Relaxed structures from a DFT study of interstitial As in Ge4SeS3 (P-1)

They can include metastable forms and reference structures, such as a clean host or a free molecule. Learned potentials proposed many of the starting structures, and made any amorphous part.

A periodic cell (AsGe32S24Se8, charge -3), relaxed in r2SCAN+rVV10 with forces of up to 0.11 eV/Å left:
65
Lattice="2.3529 -11.3034 -0.0003 -11.5463 -0.0593 -0.0006 -3.515 2.8268 -10.6645" pbc="T T T"
Ge -5.651 1.084 -9.872
Ge -13.641 -1.898 -9.472
Ge -12.549 -7.481 -9.392
Ge -7.945 -1.767 -9.396
Ge -6.8 -7.421 -9.337
Ge -10.352 -4.574 -9.255
Ge -4.524 -4.642 -9.299
S -4.511 -2.216 -9.275
S -13.665 0.543 -9.276
Ge -11.293 1.01 -9.313
S -3.353 -7.894 -9.136
S -9.17 -7.828 -9.06
S -6.957 -4.988 -9.086
S -7.933 0.656 -9.089
S -10.33 -2.134 -9.017
S -12.769 -5.098 -8.948
S -4.79 0.472 -7.762
S -9.782 -4.995 -6.957
Se -1.68 -2.189 -6.956
S -11.223 0.77 -6.965
Se -0.445 -7.92 -6.929
Se -6.232 -7.742 -6.861
S -4.316 -4.534 -6.934
Se -7.366 -2.132 -6.937
Ge -4.767 -1.976 -6.881
Ge -2.423 0.827 -6.901
Ge -3.624 -7.465 -6.789
Ge -9.517 -7.424 -6.703
Ge -7.364 -4.657 -6.699
Ge -8.201 1.025 -6.711
Ge -1.961 -4.776 -6.585
Ge -10.77 -1.565 -6.624
As -5.801 1.511 -5.949
Ge -10.957 -3.868 -3.999
Ge -3.147 -1 -3.999
Ge -8.784 -0.626 -3.951
Ge -10.134 -9.427 -3.854
Ge -1.901 -7.012 -3.886
Ge -7.805 -6.601 -3.859
Ge -5.388 -3.823 -3.921
Ge -4.958 -9.814 -3.796
Se -12.13 -0.668 -3.786
Se -10.961 -6.405 -3.678
Se -5.228 -6.37 -3.725
S -2.982 -3.454 -3.73
Se -6.193 -0.856 -3.705
S -8.644 -3.607 -3.644
S -7.736 -8.984 -3.534
S -1.54 -9.274 -3.442
S -0.015 -3.474 -1.664
S -2.343 -6.332 -1.585
S -3.446 -0.701 -1.571
S -9.245 -0.569 -1.57
S -4.76 -9.142 -1.504
S -8.082 -6.314 -1.467
S -5.77 -3.557 -1.541
S 1.212 -9.154 -1.444
Ge -2.421 -3.882 -1.411
Ge -4.737 -6.713 -1.264
Ge -8.208 -3.861 -1.343
Ge -11.615 -1.116 -1.335
Ge -1.211 -9.564 -1.18
Ge -7.165 -9.467 -1.183
Ge -10.447 -6.786 -1.182
Ge -5.846 -1.109 -1.248

A periodic cell (AsGe32S24Se8, charge -1), relaxed in r2SCAN+rVV10 with forces of up to 0.31 eV/Å left:
65
Lattice="2.3529 -11.3034 -0.0003 -11.5463 -0.0593 -0.0006 -3.515 2.8268 -10.6645" pbc="T T T"
Ge -10.374 -4.561 -9.807
Ge -6.726 -7.52 -9.523
Ge -4.396 -4.639 -9.457
Ge -12.544 -7.464 -9.419
Ge -8.027 -1.81 -9.435
Ge -2.264 -1.748 -9.429
Ge -11.422 0.92 -9.388
Ge -5.696 1.022 -9.34
S -9.109 -7.965 -9.239
S -6.757 -5.092 -9.25
S -3.381 -7.848 -9.107
S -12.644 -5.052 -9.067
S -10.398 -2.232 -9.124
S -4.629 -2.207 -9.11
S -13.855 0.61 -9.083
S -8.109 0.604 -9.064
As -9.373 -5.331 -7.623
S -4.096 -4.988 -7.128
Se -6.305 -7.815 -7.004
Se -7.501 -2.218 -6.966
S -5.164 0.607 -7.009
S -11.072 0.836 -7.038
Se -0.481 -7.82 -6.947
Ge -7.099 -4.735 -6.875
Se -1.764 -2.113 -6.907
Ge -9.463 -7.722 -6.846
Ge -3.815 -7.331 -6.761
Ge -1.551 -4.655 -6.679
Ge -10.75 -1.813 -6.74
Ge -5 -1.807 -6.743
Ge -8.695 0.966 -6.699
Ge -2.773 0.968 -6.717
S -10.619 -4.221 -6.224
Ge -7.684 -6.771 -4.092
Ge -9.906 -9.575 -4.013
Ge -4.128 -9.549 -4.006
Ge -1.933 -6.748 -3.964
Ge -5.282 -3.879 -3.98
Ge -8.862 -1.159 -3.955
Ge -3.04 -1.157 -4.001
Se -5.178 -6.408 -3.801
S -7.527 -9.179 -3.75
S -1.764 -9.167 -3.683
Se -10.975 -6.424 -3.722
Ge -11.115 -3.879 -3.722
Se -12.086 -0.803 -3.736
Se -6.344 -0.767 -3.741
S -8.708 -3.543 -3.566
S -2.897 -3.542 -3.638
S -8.096 -6.361 -1.7
S -4.633 -9.183 -1.649
S 1.185 -9.167 -1.636
S -2.281 -6.346 -1.584
S -5.756 -3.559 -1.602
S -9.258 -0.697 -1.589
S -3.443 -0.701 -1.613
Ge -7.031 -9.572 -1.377
Ge -1.198 -9.587 -1.335
Ge -10.462 -6.805 -1.27
Ge -4.683 -6.775 -1.282
Ge -8.151 -3.961 -1.262
S -0.021 -3.484 -1.318
Ge -5.807 -1.143 -1.251
Ge -2.422 -3.93 -1.227
Ge -11.628 -1.11 -1.196

A periodic cell (AsGe32S24Se8, charge +1), relaxed in r2SCAN+rVV10 with forces of up to 0.10 eV/Å left:
65
Lattice="2.3529 -11.3034 -0.0003 -11.5463 -0.0593 -0.0006 -3.515 2.8268 -10.6645" pbc="T T T"
Ge -6.883 -7.347 -9.451
Ge -2.242 -1.787 -9.474
Ge -11.437 1.018 -9.453
Ge -12.549 -7.443 -9.442
Ge -10.312 -4.611 -9.36
Ge -4.595 -4.57 -9.369
Ge -8.068 -1.765 -9.435
Ge -5.716 1.005 -9.429
S -13.844 0.597 -9.32
S -9.217 -7.853 -9.132
S -3.422 -7.851 -9.122
S -12.695 -5.03 -9.089
S -10.43 -2.201 -9.091
S -4.633 -2.179 -9.098
S -8.114 0.653 -9.093
S -6.964 -4.959 -9.05
S -10.963 0.637 -7.062
S -5.159 0.675 -7.089
Se -6.38 -7.772 -6.982
Se -0.574 -7.766 -6.974
S -9.79 -5.033 -7.006
S -4.022 -4.992 -7.04
Se -1.788 -2.087 -6.953
Ge -2.772 1.008 -6.955
Se -7.546 -2.111 -6.942
Ge -9.602 -7.441 -6.735
Ge -3.883 -7.369 -6.689
Ge -7.43 -4.631 -6.67
Ge -1.633 -4.615 -6.725
Ge -10.826 -1.755 -6.716
Ge -5.035 -1.721 -6.718
Ge -8.593 0.996 -6.736
S -0.803 -9.955 -4.331
Ge -7.667 -6.879 -4
Ge -11.088 -3.893 -3.988
Ge -5.183 -3.88 -4.048
Ge -8.899 -1.146 -3.957
Ge -9.909 -9.556 -3.898
Ge -3.129 -1.12 -3.878
Ge -2.046 -6.469 -3.791
Se -5.181 -6.4 -3.765
Se -12.144 -0.778 -3.775
Ge -4.505 -9.482 -3.736
S -7.287 -9.252 -3.67
Se -11.063 -6.413 -3.728
S -2.799 -3.744 -3.695
S -8.702 -3.545 -3.701
Se -6.418 -0.639 -3.71
As -2.146 -8.876 -3.021
S -5.754 -3.511 -1.669
S -8.09 -6.39 -1.634
S -0.009 -3.513 -1.617
S -9.28 -0.713 -1.595
S 1.256 -9.175 -1.533
S -3.452 -0.759 -1.481
S -4.772 -9.092 -1.403
S -2.405 -6.229 -1.432
Ge -8.15 -3.957 -1.371
Ge -7.143 -9.584 -1.262
Ge -2.427 -3.807 -1.312
Ge -10.454 -6.79 -1.238
Ge -4.812 -6.636 -1.205
Ge -11.622 -1.173 -1.237
Ge -5.859 -1.122 -1.216
Ge -0.967 -9.761 -0.74

A periodic cell (AsGe32S24Se8, charge +3), relaxed in r2SCAN+rVV10:
65
Lattice="2.3529 -11.3034 -0.0003 -11.5463 -0.0593 -0.0006 -3.515 2.8268 -10.6645" pbc="T T T"
Ge -11.651 1.161 -10.431
Ge -1.214 -7.351 -9.501
Ge -6.861 -7.489 -9.359
Ge -7.913 -1.88 -9.438
Ge -13.737 -1.806 -9.386
Ge -10.265 -4.784 -9.325
Ge -4.603 -4.549 -9.338
Ge -5.56 1.05 -9.339
S -10.308 -2.385 -9.162
S -9.324 -8.017 -9.139
S -3.58 -7.805 -9.135
S -12.747 -4.987 -9.145
S -6.99 -5.049 -9.052
S -4.6 -2.111 -9.072
S -7.898 0.569 -9.141
S -13.703 0.67 -9.146
S -10.649 0.364 -7.582
As -12.438 1.813 -7.446
S -4.079 -4.958 -7.009
Se -6.461 -7.866 -6.915
Se -0.817 -7.604 -6.868
S -9.847 -4.891 -6.887
Se -7.467 -2.197 -6.922
Se -1.725 -2.022 -6.939
S -5.299 0.68 -6.894
Ge -10.724 -1.933 -6.812
Ge -8.438 0.932 -6.787
Ge -3.953 -7.368 -6.717
Ge -7.4 -4.715 -6.665
Ge -1.709 -4.576 -6.716
Ge -4.97 -1.741 -6.684
Ge -10.041 -7.051 -5.914
Ge -3.303 1.328 -5.793
Ge -8.708 -1.252 -4.17
Ge -4.277 -9.551 -3.977
Ge -2.009 -6.659 -3.998
Ge -5.278 -3.857 -4.037
Ge -11.047 -3.844 -3.975
Ge -3.027 -1.085 -3.984
Ge -7.692 -6.803 -3.949
Ge -9.93 -9.524 -3.818
Se -5.188 -6.398 -3.792
Se -12.081 -0.726 -3.829
S -7.558 -9.205 -3.699
S -1.873 -9.093 -3.682
Se -11.012 -6.371 -3.651
S -8.627 -3.619 -3.718
S -2.89 -3.47 -3.726
Se -6.276 -0.765 -3.746
S -9.275 -0.684 -1.715
S -4.651 -9.179 -1.626
S -7.981 -6.416 -1.557
S -2.321 -6.315 -1.629
S -5.706 -3.574 -1.646
S 0.023 -3.487 -1.618
S -3.348 -0.722 -1.596
Ge -7.024 -9.537 -1.354
S 1.226 -9.197 -1.442
Ge -8.085 -3.997 -1.394
Ge -4.701 -6.74 -1.281
Ge -2.383 -3.895 -1.336
Ge -5.728 -1.177 -1.286
Ge -11.674 -1.137 -1.332
Ge -1.128 -9.666 -1.062
Ge -10.271 -6.856 -0.894

A periodic cell (AsGe32S24Se8, atomic moments summing to 0.7 μB), relaxed in r2SCAN+rVV10 with forces of up to 0.15 eV/Å left:
65
Lattice="2.3529 -11.3034 -0.0003 -11.5463 -0.0593 -0.0006 -3.515 2.8268 -10.6645" pbc="T T T"
Ge -2.244 -1.792 -9.486
Ge -11.434 1.022 -9.456
Ge -12.575 -7.459 -9.429
Ge -6.859 -7.383 -9.435
Ge -10.319 -4.615 -9.362
Ge -8.06 -1.758 -9.436
S -13.841 0.587 -9.356
Ge -5.703 1.028 -9.418
Ge -4.543 -4.601 -9.341
S -9.221 -7.857 -9.116
S -12.701 -5.038 -9.077
S -10.426 -2.199 -9.087
S -4.625 -2.193 -9.096
S -8.106 0.659 -9.087
S -3.409 -7.861 -9.039
S -6.927 -4.987 -9.043
S -10.961 0.636 -7.056
S -5.143 0.648 -7.095
Se -0.549 -7.777 -6.973
S -9.777 -5.037 -7.009
S -4.001 -5.014 -6.992
Se -1.784 -2.092 -6.958
Ge -2.742 0.985 -6.972
Se -6.348 -7.784 -6.946
Se -7.535 -2.119 -6.944
Ge -9.59 -7.449 -6.73
Ge -7.417 -4.639 -6.675
Ge -1.619 -4.623 -6.707
Ge -10.825 -1.754 -6.706
Ge -5.016 -1.74 -6.722
Ge -8.585 0.989 -6.726
Ge -3.843 -7.409 -6.645
S -0.841 -9.942 -4.411
Ge -7.685 -6.872 -3.97
Ge -11.098 -3.89 -3.984
Ge -5.191 -3.872 -4.021
Ge -8.888 -1.128 -3.958
Ge -9.946 -9.552 -3.941
Ge -3.127 -1.087 -3.915
Ge -4.458 -9.48 -3.787
Ge -2.061 -6.476 -3.812
Se -12.133 -0.777 -3.782
Se -11.055 -6.407 -3.732
Se -5.197 -6.393 -3.724
S -2.813 -3.713 -3.68
S -8.71 -3.533 -3.692
Se -6.397 -0.668 -3.722
S -7.363 -9.234 -3.626
As -2.14 -8.874 -3.039
S 1.184 -9.161 -1.574
S -8.111 -6.375 -1.61
S -5.76 -3.512 -1.647
S -0.018 -3.512 -1.617
S -9.265 -0.704 -1.596
S -3.47 -0.706 -1.523
S -4.768 -9.102 -1.43
S -2.408 -6.22 -1.441
Ge -8.165 -3.943 -1.362
Ge -7.136 -9.573 -1.258
Ge -10.486 -6.792 -1.252
Ge -2.443 -3.804 -1.314
Ge -4.802 -6.658 -1.188
Ge -11.616 -1.165 -1.249
Ge -5.858 -1.108 -1.239
Ge -1.075 -9.687 -0.816

A periodic cell (AsGe32S24Se8, charge +2, atomic moments summing to 0.6 μB), relaxed in r2SCAN+rVV10 with forces of up to 0.24 eV/Å left:
65
Lattice="2.3529 -11.3034 -0.0003 -11.5463 -0.0593 -0.0006 -3.515 2.8268 -10.6645" pbc="T T T"
Ge -12.718 -7.349 -9.823
Ge -7.05 -7.335 -9.564
Ge -4.693 -4.494 -9.576
Ge -5.666 0.919 -9.469
Ge -10.31 -4.659 -9.352
Ge -13.737 -1.929 -9.438
Ge -8.014 -1.831 -9.399
Ge -11.347 0.986 -9.352
S -3.487 -7.867 -9.272
S -13.722 0.485 -9.165
S -12.727 -5.02 -9.112
S -7.042 -4.948 -9.065
S -10.391 -2.243 -9.064
S -4.629 -2.139 -9.142
S -8.027 0.606 -9.093
S -9.323 -7.905 -8.981
Se -0.588 -7.924 -7.216
Ge -4.128 -7.123 -7.215
S -4.096 -4.876 -7.113
S -5.037 0.509 -7.12
Se -6.396 -7.787 -6.995
S -9.819 -5.042 -6.961
S -10.832 0.577 -6.992
Se -1.737 -2.17 -6.907
Se -7.526 -2.126 -6.896
Ge -2.644 0.816 -6.855
Ge -7.432 -4.65 -6.652
Ge -1.66 -4.698 -6.739
Ge -4.983 -1.865 -6.747
Ge -10.739 -1.84 -6.69
Ge -8.452 0.935 -6.728
Ge -9.627 -7.399 -6.601
As -2.552 -8.172 -5.779
Ge -11.07 -3.908 -3.97
Ge -8.824 -1.114 -3.953
Ge -3.048 -1.12 -3.956
Ge -9.91 -9.587 -3.913
Ge -7.693 -6.774 -3.927
Ge -5.305 -3.87 -3.944
Ge -4.052 -9.522 -3.755
S -7.54 -9.182 -3.652
Ge -1.86 -6.753 -3.676
Se -10.923 -6.471 -3.734
Se -5.172 -6.398 -3.731
S -8.698 -3.524 -3.652
Se -12.076 -0.801 -3.748
Se -6.296 -0.717 -3.735
S -2.92 -3.533 -3.645
S -1.698 -9.153 -3.276
S -8.067 -6.352 -1.565
S -5.773 -3.543 -1.579
S 0.001 -3.526 -1.596
S -3.419 -0.757 -1.563
S -9.206 -0.705 -1.585
S 1.192 -9.17 -1.491
S -4.655 -9.147 -1.452
S -2.39 -6.25 -1.357
Ge -7.047 -9.603 -1.307
Ge -8.171 -3.919 -1.299
Ge -2.409 -3.812 -1.28
Ge -11.57 -1.179 -1.277
Ge -10.423 -6.787 -1.215
Ge -4.795 -6.682 -1.201
Ge -5.804 -1.143 -1.24
Ge -1.185 -9.689 -1.021

A periodic cell (AsGe32S24Se8, charge +3), relaxed in r2SCAN+rVV10:
65
Lattice="2.3529 -11.3034 -0.0003 -11.5463 -0.0593 -0.0006 -3.515 2.8268 -10.6645" pbc="T T T"
Ge -12.695 -7.347 -10.512
Ge -6.873 -7.426 -9.527
Ge -2.305 -1.759 -9.511
Ge -8.084 -1.742 -9.414
Ge -11.433 0.959 -9.4
S -12.638 -5.21 -9.278
Ge -10.211 -4.714 -9.335
Ge -4.608 -4.558 -9.251
Ge -5.604 0.983 -9.35
S -3.214 -7.828 -9.235
S -4.711 -2.118 -9.156
S -13.849 0.605 -9.151
S -9.225 -7.91 -9.141
S -7.03 -4.98 -9.141
S -10.441 -2.276 -9.115
S -8.04 0.682 -9.104
As -2.105 -6.524 -7.62
Se -6.474 -7.78 -6.97
S -9.835 -5.093 -6.993
Se -1.819 -2.029 -6.952
S -10.893 0.555 -7.042
S -5.15 0.708 -7.02
Se -7.597 -2.114 -6.942
Ge -9.458 -7.466 -6.77
Ge -2.753 0.822 -6.78
Se -0.412 -7.933 -6.729
S -4.439 -4.673 -6.746
Ge -7.48 -4.628 -6.675
Ge -10.805 -1.859 -6.749
Ge -5.091 -1.704 -6.726
Ge -8.523 0.983 -6.729
Ge -4.347 -7.014 -5.93
Ge -2.178 -4.254 -5.861
Ge -9.749 -9.657 -4.148
Ge -8.85 -1.119 -4.051
Ge -4.048 -9.491 -3.957
Ge -7.75 -6.798 -3.981
Ge -11.087 -3.952 -3.984
Ge -5.462 -3.78 -3.972
Ge -3.08 -1.021 -3.981
Ge -1.857 -6.789 -3.83
Se -12.064 -0.855 -3.827
Se -6.326 -0.693 -3.805
S -7.431 -9.216 -3.74
Se -10.913 -6.467 -3.728
S -8.729 -3.536 -3.732
S -3.021 -3.455 -3.676
S -1.689 -9.172 -3.635
Se -5.246 -6.311 -3.644
S 1.185 -9.147 -1.718
S -9.182 -0.744 -1.668
S -4.498 -9.245 -1.569
S -8.077 -6.333 -1.626
S 0.063 -3.572 -1.575
S -5.815 -3.512 -1.599
S -3.437 -0.709 -1.6
S -2.181 -6.394 -1.452
Ge -6.889 -9.637 -1.417
Ge -11.548 -1.219 -1.376
Ge -1.228 -9.607 -1.295
Ge -10.422 -6.741 -1.26
Ge -8.209 -3.904 -1.349
Ge -5.836 -1.1 -1.285
Ge -2.258 -4.007 -1.047
Ge -4.483 -6.887 -0.882

A periodic cell (AsGe32S24Se8, charge +3), relaxed in r2SCAN+rVV10 with forces of up to 0.19 eV/Å left:
65
Lattice="2.3529 -11.3034 -0.0003 -11.5463 -0.0593 -0.0006 -3.515 2.8268 -10.6645" pbc="T T T"
Ge -4.949 -4.414 -10.144
Ge -2.534 -1.382 -10.079
Ge -1.05 -7.601 -9.367
Ge -6.832 -7.472 -9.442
Ge -8.082 -1.726 -9.41
Ge -11.452 0.977 -9.363
Ge -5.774 1.081 -9.357
Ge -10.087 -4.641 -9.325
S -4.865 -1.998 -9.315
S -7.048 -5.031 -9.21
S -9.18 -7.921 -9.077
S -3.434 -7.792 -9.091
S -10.438 -2.258 -9.099
S -8.15 0.689 -9.07
S -13.899 0.753 -9.139
S -12.363 -5.303 -8.676
As -2.59 -3.871 -8.571
S -9.603 -5.092 -6.965
S -10.975 0.56 -7.001
S -5.212 0.693 -7.019
Se -0.502 -7.896 -6.861
Se -6.312 -7.749 -6.938
S -3.824 -4.963 -6.859
Se -7.622 -2.128 -6.934
Ge -7.26 -4.645 -6.758
Se -1.779 -2.206 -6.846
Ge -5.124 -1.693 -6.836
Ge -9.503 -7.515 -6.705
Ge -3.768 -7.462 -6.729
Ge -10.741 -1.849 -6.737
Ge -2.808 0.893 -6.716
Ge -8.596 1.003 -6.688
Ge -1.885 -4.389 -5.476
Ge -9.867 -9.578 -4.008
Ge -4.167 -9.505 -3.981
Ge -1.794 -6.882 -3.99
Ge -7.63 -6.818 -4.005
Ge -8.881 -1.116 -3.954
Ge -10.966 -3.942 -3.921
Ge -5.459 -3.854 -3.926
Ge -3.127 -1.007 -3.926
Se -10.887 -6.454 -3.766
S -7.505 -9.208 -3.677
S -1.732 -9.219 -3.669
Se -5.139 -6.36 -3.738
Se -12.149 -0.807 -3.741
Se -6.374 -0.719 -3.747
S -8.662 -3.551 -3.634
S -3.045 -3.464 -3.556
S -4.612 -9.176 -1.609
S 1.199 -9.174 -1.596
S -8.03 -6.39 -1.591
S -9.248 -0.693 -1.588
S -2.347 -6.306 -1.549
S -5.817 -3.507 -1.55
S -0.033 -3.43 -1.498
S -3.51 -0.626 -1.543
Ge -6.995 -9.574 -1.301
Ge -1.185 -9.543 -1.332
Ge -10.366 -6.847 -1.336
Ge -8.169 -3.979 -1.282
Ge -4.796 -6.788 -1.246
Ge -5.917 -1.055 -1.232
Ge -11.615 -0.979 -1.244
Ge -2.414 -3.878 -0.994

A periodic cell (AsGe32S24Se8, charge +2, atomic moments summing to 0.6 μB), relaxed in r2SCAN+rVV10 with forces of up to 0.10 eV/Å left:
65
Lattice="2.3529 -11.3034 -0.0003 -11.5463 -0.0593 -0.0006 -3.515 2.8268 -10.6645" pbc="T T T"
Ge -4.579 -4.596 -9.518
Ge -6.84 -7.476 -9.417
Ge -1.046 -7.486 -9.39
Ge -10.239 -4.756 -9.411
Ge -7.986 -1.756 -9.402
Ge -2.34 -1.749 -9.354
Ge -5.759 1.019 -9.362
Ge -11.551 1.021 -9.287
S -9.233 -7.883 -9.06
S -3.444 -7.884 -9.079
S -12.614 -5.115 -9.077
S -6.918 -5.032 -9.108
S -4.712 -2.199 -9.093
S -8.16 0.648 -9.062
S -10.375 -2.266 -9.049
S -13.938 0.593 -9.019
S -3.823 -5.12 -7.074
S -9.75 -5.049 -7.031
S -5.225 0.621 -6.972
S -11.033 0.655 -6.959
Se -6.35 -7.791 -6.926
Se -0.57 -7.798 -6.879
Se -1.801 -2.156 -6.896
Se -7.57 -2.136 -6.932
Ge -7.409 -4.656 -6.78
Ge -3.801 -7.555 -6.709
Ge -9.591 -7.458 -6.664
Ge -1.425 -4.691 -6.729
Ge -5.094 -1.76 -6.736
Ge -8.628 0.988 -6.678
Ge -10.905 -1.709 -6.574
Ge -2.84 0.98 -6.636
Ge -4.74 -4.113 -4.939
Ge -4.122 -9.482 -3.976
Ge -9.884 -9.528 -3.94
Ge -1.826 -6.791 -3.924
Ge -11.323 -3.914 -3.887
S -9.01 -3.183 -3.868
Ge -3.145 -1.1 -3.931
Ge -9.015 -0.784 -3.904
Ge -7.633 -6.731 -3.85
Se -5.039 -6.483 -3.846
Se -10.86 -6.393 -3.7
S -2.832 -3.505 -3.677
Se -12.178 -0.759 -3.723
Se -6.452 -0.718 -3.748
S -7.506 -9.216 -3.606
S -1.734 -9.179 -3.644
As -6.989 -4.113 -3.512
S -4.612 -9.153 -1.593
S 1.165 -9.181 -1.575
S -3.572 -0.701 -1.572
S -2.226 -6.366 -1.545
S -6.021 -3.468 -1.532
S -0.05 -3.494 -1.515
S -9.3 -0.687 -1.514
S -8.033 -6.483 -1.414
Ge -1.226 -9.584 -1.297
Ge -4.623 -6.736 -1.294
Ge -5.993 -0.976 -1.262
Ge -7.016 -9.563 -1.245
Ge -10.422 -6.838 -1.196
Ge -2.423 -3.947 -1.241
Ge -0.137 -1.058 -1.213
Ge -8.036 -4.222 -0.357

A periodic cell (AsGe32S24Se8, charge +2, atomic moments summing to 0.6 μB), relaxed in r2SCAN+rVV10 with forces of up to 0.15 eV/Å left:
65
Lattice="2.3529 -11.3034 -0.0003 -11.5463 -0.0593 -0.0006 -3.515 2.8268 -10.6645" pbc="T T T"
Ge -2.289 -1.742 -9.487
Ge -6.921 -7.412 -9.398
Ge -1.15 -7.401 -9.381
Ge -10.3 -4.666 -9.354
Ge -4.577 -4.596 -9.361
Ge -8.081 -1.734 -9.432
Ge -11.544 1.033 -9.344
S -4.666 -2.154 -9.181
S -9.304 -7.859 -9.069
S -12.711 -5.065 -9.072
S -6.963 -4.986 -9.067
S -10.417 -2.221 -9.097
S -13.95 0.617 -9.116
S -3.62 -7.639 -8.891
S -8.379 0.734 -8.894
Ge -6.243 1.435 -8.937
S -5.252 0.656 -7.064
S -9.8 -5.036 -6.991
S -4.059 -4.878 -6.965
Se -7.549 -2.137 -6.954
S -11.137 0.631 -6.96
Se -0.63 -7.788 -6.904
Se -1.757 -2.151 -6.942
Se -6.507 -7.707 -6.844
Ge -5.057 -1.806 -6.828
Ge -2.816 1.022 -6.762
Ge -9.657 -7.44 -6.676
Ge -7.427 -4.667 -6.677
Ge -1.644 -4.666 -6.694
Ge -10.811 -1.789 -6.717
Ge -4.033 -7.229 -6.433
Ge -8.83 1.089 -6.443
Ge -2.867 -1.223 -4.265
Ge -8.729 -1.193 -4.072
Ge -4.143 -9.496 -3.999
Ge -1.842 -6.802 -4.007
Ge -10.968 -3.95 -4.028
Ge -5.254 -3.846 -3.954
Ge -9.925 -9.565 -3.921
Ge -7.664 -6.774 -3.916
Se -6.238 -0.712 -3.86
S -1.755 -9.209 -3.757
Se -10.874 -6.468 -3.767
Se -5.133 -6.354 -3.687
S -8.598 -3.596 -3.721
S -2.832 -3.569 -3.682
Se -11.992 -0.798 -3.725
S -7.552 -9.197 -3.636
S -3.626 -0.548 -1.807
S -8.889 -0.77 -1.67
S -4.593 -9.196 -1.602
S 1.093 -9.139 -1.562
S -2.131 -6.677 -1.576
S -8.024 -6.383 -1.556
S 0.151 -3.595 -1.62
S -5.773 -3.476 -1.592
Ge -1.324 -9.279 -1.363
Ge -2.261 -4.136 -1.419
Ge -6.935 -9.677 -1.299
Ge -10.409 -6.78 -1.253
Ge -8.157 -3.961 -1.327
Ge -11.304 -1.203 -1.31
Ge -6.072 -1.09 -1.336
Ge -4.541 -6.821 -1.197
As -2.186 -1.716 -0.62

A periodic cell (AsGe32S24Se8, charge +1), relaxed in r2SCAN+rVV10 with forces of up to 0.12 eV/Å left:
65
Lattice="2.3529 -11.3034 -0.0003 -11.5463 -0.0593 -0.0006 -3.515 2.8268 -10.6645" pbc="T T T"
Ge -4.634 -4.441 -10.008
Ge -8.223 -1.598 -9.558
Ge -12.467 -7.571 -9.414
Ge -6.754 -7.607 -9.388
Ge -10.222 -4.646 -9.416
Ge -2.355 -1.73 -9.419
S -6.936 -5.052 -9.339
Ge -11.596 0.919 -9.265
Ge -5.763 1.001 -9.296
S -3.329 -7.892 -9.211
S -4.728 -2.175 -9.156
S -9.136 -7.961 -9.066
S -12.558 -5.118 -9.121
S -10.494 -2.263 -9.032
S -14.031 0.603 -8.973
S -8.243 0.782 -9.043
S -3.832 -5.217 -7.693
Ge -7.359 -4.392 -7.222
S -9.522 -5.11 -6.964
Se -7.627 -2.03 -6.959
Se -6.25 -7.781 -6.883
Se -0.455 -7.762 -6.89
Se -1.861 -2.184 -6.928
S -11.059 0.573 -6.924
S -5.472 1.04 -6.907
Ge -3.622 -7.747 -6.836
Ge -1.606 -4.697 -6.822
Ge -5.037 -1.854 -6.789
Ge -9.433 -7.574 -6.706
Ge -10.891 -1.835 -6.634
Ge -8.645 0.986 -6.65
Ge -3.05 1.003 -6.591
As -5.176 -4.338 -6.135
Ge -9.943 -9.603 -3.965
Ge -1.94 -6.762 -4.003
Ge -4.183 -9.548 -3.945
Ge -7.73 -6.801 -3.913
Ge -11.136 -3.932 -3.919
Ge -8.916 -1.173 -3.906
Ge -3.175 -1.118 -3.919
S -1.8 -9.154 -3.668
Se -10.984 -6.459 -3.715
Se -12.182 -0.83 -3.702
Se -6.384 -0.786 -3.709
S -7.576 -9.205 -3.633
Se -5.231 -6.419 -3.602
Ge -5.471 -3.893 -3.57
S -8.768 -3.565 -3.597
S -3.081 -3.525 -3.574
S -4.648 -9.22 -1.577
S 1.133 -9.193 -1.602
S -2.395 -6.315 -1.599
S -0.086 -3.539 -1.564
S -8.099 -6.376 -1.542
S -9.286 -0.747 -1.541
S -3.538 -0.681 -1.542
Ge -7.031 -9.629 -1.288
Ge -1.25 -9.575 -1.327
Ge -2.482 -3.893 -1.251
Ge -10.456 -6.85 -1.249
Ge -4.773 -6.813 -1.181
Ge -8.349 -3.951 -1.199
S -5.923 -3.467 -1.24
Ge -0.123 -1.117 -1.211
Ge -5.931 -1.004 -1.196

A periodic cell (AsGe32S24Se8, charge +1), relaxed in r2SCAN+rVV10 with forces of up to 0.15 eV/Å left:
65
Lattice="2.3529 -11.3034 -0.0003 -11.5463 -0.0593 -0.0006 -3.515 2.8268 -10.6645" pbc="T T T"
Ge -6.866 -7.388 -9.509
Ge -8.116 -1.775 -9.535
Ge -11.594 1.079 -9.455
Ge -5.887 1.152 -9.524
Ge -1.195 -7.333 -9.405
Ge -2.308 -1.729 -9.366
Ge -10.422 -4.578 -9.314
Ge -4.619 -4.579 -9.27
S -3.608 -7.718 -9.185
S -10.494 -2.135 -9.196
S -8.257 0.638 -9.223
S -9.235 -7.806 -9.068
S -12.829 -4.975 -9.106
S -4.689 -2.132 -9.059
S -13.973 0.643 -9.066
S -7.025 -5.013 -8.995
S -10.911 0.574 -7.117
S -5.616 0.797 -7.148
Se -6.364 -7.927 -7.006
Se -7.639 -2.078 -7
Se -0.882 -7.678 -6.932
S -4.069 -4.992 -6.949
S -10.111 -4.612 -6.933
Se -1.747 -2.094 -6.899
Ge -3.727 -7.404 -6.767
Ge -10.73 -2.104 -6.774
Ge -5.174 -1.582 -6.752
Ge -8.406 0.868 -6.817
Ge -8.811 -7.14 -6.746
Ge -1.692 -4.604 -6.709
Ge -3.177 1.106 -6.725
Ge -7.672 -4.597 -6.633
As -9.938 -9.285 -6.058
Ge -4.119 -9.508 -4.008
Ge -1.932 -6.725 -4.015
Ge -11.118 -3.926 -4.001
Ge -5.373 -3.842 -4.015
Ge -8.873 -1.123 -3.972
Ge -3.132 -1.057 -3.976
Ge -7.67 -6.831 -3.897
Se -10.968 -6.454 -3.795
Se -6.341 -0.732 -3.794
Ge -9.507 -9.797 -3.692
S -1.74 -9.137 -3.722
Se -5.221 -6.379 -3.738
S -8.742 -3.534 -3.703
S -2.998 -3.457 -3.684
Se -12.073 -0.865 -3.695
S -7.322 -9.251 -3.505
S 1.173 -9.121 -1.672
S -4.51 -9.174 -1.591
S -8.134 -6.32 -1.594
S -2.344 -6.287 -1.626
S -0.038 -3.556 -1.604
S -5.852 -3.493 -1.64
S -3.516 -0.634 -1.589
S -9.171 -0.775 -1.528
Ge -1.285 -9.53 -1.362
Ge -10.505 -6.718 -1.294
Ge -8.234 -3.89 -1.332
Ge -2.451 -3.884 -1.329
Ge -5.903 -1.082 -1.285
Ge -4.683 -6.749 -1.236
Ge -6.842 -9.661 -1.095
Ge -11.549 -1.23 -1.108
